Computed values

Within SevenNet-0+D3(BJ) (machine-learned potential), a neutral vacant Bi site in Bi2Te3 in No. 166 (35-site supercell, μ_Te at the Te-rich limit) is found to have a formation energy of 0.77 eV. Sn substituting for Ge (site 2 of 9) in Si3Ge9N16 in P1 (1 in 9) was studied in SevenNet-l3i5 (machine-learned potential), where its substitution energy equals 1.28 eV.